Crystal & Symmetry & Method & Remark & Result \\
\hline
MgZr2O5 & Cmcm & HSE06 & - & computed least direct gap 6.17 eV; computed band gap with spin-orbit coupling 6.04 eV \\
TaDySr2O6 & P21/c, #14 & r²SCANh & 4f levels left out & computed least direct gap 5.35 eV \\